Simulation summary

Within PBE0-D3(BJ), the gas-phase reaction Y(SiH3)Cl2 → YCl2 + SiH3 is found to have a length of the Y-Si bond to the dissociating ligand before dissociation of 2.892 Å, a total WMBO to the leaving ligand of 0.79, a relaxed force constant of the breaking bond of 87 N/m, a net Bader charge on the leaving group in the reactant of -0.61 e and a D_e to unrelaxed fragments of 243 kJ/mol.